We ran r2SCAN+rVV10 on an adsorbed Nb5 cluster on an α-cristobalite SiO2(101) slab with areal densities of 2.4 nm⁻² for OSi(CH3)3 and 2.4 nm⁻² for OH (lowest form found, unreacted with the surface) (remark: this method missed its lab check; may include a change of the surface itself; an atom lies within the surface; rests on an intact structure that is metastable against reacting with the surface) and found that its energy per atom above the bulk-metal reference is 2.91 eV, its per-atom atomisation energy of the adsorbed cluster into gas-phase atoms, leaving the clean slab is 3.85 eV and its energy cost of dividing into two surface-bound clusters with 3 and 2 atoms is 4.91 eV.

We ran r2SCAN+rVV10 on a shorted capacitor of polar (Pca21) Hf0.5Zr0.5O2 (001) between Mo(110) electrodes (8 cation planes thick, ordered alloy, bcc Mo strained to fit the film, single domain, polarization counted from cubic fluorite, with Sn in place of all the outermost cations at its top interface, polarized away from the top interface, planes counted from the interface that the polarization points away from) (remark: not checked against measurements; an interface reacted) and found that its out-of-plane polar cation–anion displacement in cation layer 2 is 0.21 angstrom, its out-of-plane polar cation–anion displacement in cation layer 3 is 0.24 angstrom, its out-of-plane polar cation–anion displacement in cation layer 4 is 0.24 angstrom, its out-of-plane polar cation–anion displacement in cation layer 5 is 0.24 angstrom, its out-of-plane polar cation–anion displacement in cation layer 6 is 0.24 angstrom and its out-of-plane polar cation–anion displacement in cation layer 7 is 0.23 angstrom.

We ran HSE06 on r2SCAN geometries on an O atom (bonded to 2 In and 2 Zn; 3.40 Å from the defect) at interstitial H (charge -1; as a hydroxyl; nearest metals Zn at 2.3 Å, Zn at 2.4 Å, In at 2.5 Å, Zn at 2.7 Å and Ga at 2.8 Å) in non-crystalline In–Ga–Zn oxide with [In]:[Ga]:[Zn] = 5:1:3 (remark: such values missed their lab check; a learned potential made the glass; the structure isn't a minimum in HSE06; it may ionize in a larger cell; metals trap two of the electrons, and in HSE06 such forms are almost never as stable as charge +1; includes a lasting rearrangement of the glass) and found that its electric quadrupole coupling constant C_Q of the O-17 nucleus is 2.68 MHz.

When the point defect Cr(Sn) in cassiterite (SnO2) (charge +2, spin 1, about C2v symmetry, nucleus: Sn with 6 O at 2.02 to 2.24 Å, 3.58 Å from the atom with the most spin, mean of 2 alike) is calculated with HSE06, the net spin within the atom's Voronoi cell is 0.001 electrons, the atomic s spin population ρ_s (PAW sphere) is 0.001 electrons, the net p-electron spin within the atom's projector augmented-wave sphere is 0.001 electrons and the d-orbital spin population in the atom's PAW sphere is -0.001 electrons.

We ran DD-r2SCAN on Co on Si's site in Si2N2O (Cmc21) (net spin 5 μB at charge 0 and 4 μB at charge -1) and found that its ΔQ (0/-1) is 1.16 amu^½ Å and its largest atom displacement on changing charge state, 0/-1 is 0.13 angstrom.

When an ordered monolayer of the sulfonic acid C18H38O3S (R-SO3H → RSO3* + ½ H2, R = octadecyl) on clean (110) facet of NiAl (3.46 molecules per nm², 2 per cell) is calculated with optB88-vdW on rev-vdW-DF2 geometries (remark: not checked against measurements), the monolayer formation energy per molecule from the uncoated substrate and the vapor (negative values favorable) is -4.06 eV.

When the etch step CH2F2(g) → CH2F (on 1 Al and 1 O) + F (on 1 Al) (CH2F2 breaking its C-F bond) on amorphous-phase Al2O3 with a clean, unfunctionalized surface (1.11 nm² cell) is calculated with r2SCAN+rVV10 (remark: not checked against measurements; one patch of a glass that a learned potential made), the adsorption energy ΔE_ads of the unreacted species (more negative = more strongly bound) is -0.80 eV and the E(product) − E(separated reactants) is -2.80 eV.

When a Zr atom (in C9H17N2Zr; bonded to 2 N and 5 C, and to Si of the surface) of the adsorbed product of the step Si-H* + ZrCp(NMe2)3 → Si-Zr(C5H5)(NMe2)2* + HNMe2 on Si(100)-(2×1), with one H on each dimer atom (coverage 0.85 per nm²) is calculated with HSE06 ΔSCF on r2SCAN+rVV10 geometries (remark: its lab check passed, but had no case like this; its calibration, in a metal, may not carry over; the product may have lower forms; less sure for a transition metal in a compound), the Zr 3d5/2 binding energy (referenced to the vacuum level of the adsorbate-free surface, calibrated to one measured line) is 185.13 eV.

When aqueous OH⁻ attack on the Si-H bond of Si(SiH3)2(OH)-H, a cluster model of silicon, in the presence of N(CH3)4⁺ (3 further explicit waters, etchant at 1 mol/L, its parts already together, associative path) is calculated with ωB97M-V/C-PCM//B3LYP-D4 (remark: this method missed its lab check), the reactant-complex free energy at 25 °C, referenced to the free reactants is -24.6 kJ/mol, the ΔG at 25 °C from the separated reactants to the first transition state (Si–O bond formation with hydrogen transfer) is 25.8 kJ/mol, the free energy of intermediate 1 (adduct) at 25 °C with respect to the separated reactants is -9.0 kJ/mol, the relative Gibbs energy ΔG of INT2 (bond cleaved, incoming group bound to the central atom, 25 °C, separated reactants as zero) is 3.6 kJ/mol and the Gibbs free energy of the product complex relative to the separated reactants at 25 °C is -104.9 kJ/mol.

When an O atom (neighbours Ga at 1.85 Å (which has 4 O), Ga at 1.87 Å (4 O), Zn at 1.94 Å (3 O); 2.62 Å from the defect) at an O vacancy (charge 0; the missing O was bonded to 2 In, 1 Ga and 1 Zn; nearest metals Zn at 1.7 Å, In at 2.1 Å, In at 2.1 Å, Ga at 2.5 Å and In at 3.3 Å) in non-crystalline In–Ga–Zn oxide with [In]:[Ga]:[Zn] = 1:2:1 is calculated with r2SCAN (remark: such values missed their lab check; a learned potential made the glass; the sign means little, as η is near 1), the electric quadrupole coupling constant C_Q of the O-17 nucleus is 4.48 MHz and the quadrupole asymmetry parameter η is 0.98.

We ran ωB97M-V/C-PCM//B3LYP-D4 on the aqueous oxidation of the Si-Si bond of Si(OH)3-SiH2CH3 (a cluster model of carbon-doped silicon) by H2O2 (3 further explicit waters, etchant at 1 mol/L, an alternative to the lowest path found, multistep oxidation) (remark: this method missed its lab check) and found that its Gibbs free energy barrier at 25 °C (largest rise from the reactants or any preceding minimum) is 108.7 kJ/mol.

We ran PBEsol on r2SCAN geometries on Bi replacing Al in RhAl (Pm-3m, #221) (rich limits from the elemental reference phases or the onset of spontaneous vacancy formation, neglecting secondary compound phases) (remark: not checked against measurements) and found that its heat of solution of bulk bismuth at the Rh-rich limit is 2.61 eV and its heat of solution of bulk bismuth at the Al-rich limit is 4.55 eV.

When the removal of one surface atom as WO2Br2(g) on initially bare WO3(001) (monoclinic phase) + 2.8 HBr/nm² adsorbed (1.08 nm² cell) is calculated with HSE06//r2SCAN+rVV10 (remark: not checked against measurements; an upper bound), the E_removal (easiest site found, any ligands from the surface) is 2.53 eV.

When a Ga atom (bonded to 4 O; 3.20 Å from the defect) (the higher in coupling of 2 such) at an O vacancy holding one H (charge +1; as H on metal; the missing O was bonded to 3 Ga; nearest metals Ga at 1.8 Å, Ga at 1.8 Å, Ga at 3.3 Å, Ga at 3.4 Å and Ga at 3.4 Å) in amorphous In-Ga-Zn oxide (In:Ga:Zn = 1:3:2) is calculated with HSE06 on r2SCAN geometries (remark: such values missed their lab check; a learned potential made the glass; the sign means little, as η is near 1), the ⁷¹Ga quadrupolar coupling constant C_Q is -18.3 MHz.

We ran r2SCAN on beryllium diffusion by exchange with a vacancy in cubic OsAl intermetallic (Pm-3m) (on Al's site, paired with a vacancy of Al, rich limits set by the pure elements or spontaneous vacancies, ignoring other compounds) (remark: this method missed its lab check; an upper bound; diffusion in real samples may be far faster) and found that its Q with thermal equilibrium vacancies (Os-rich limit) is 5.94 eV and its Q with thermal equilibrium vacancies (Al-rich limit) is 6.83 eV.

We ran LAK on r2SCAN geometries on an O atom (bonded to 3 In and 1 Zn; 2.91 Å from the defect) at interstitial H (charge +1; as a hydroxyl; nearest metals Zn at 2.4 Å, Zn at 2.4 Å, In at 2.7 Å, In at 2.9 Å and Ga at 3.0 Å) in amorphous In-Ga-Zn oxide (In:Ga:Zn = 3:1:1) (remark: such values missed their lab check; a learned potential made the glass) and found that its electric quadrupole coupling constant C_Q of the O-17 nucleus is -0.91 MHz.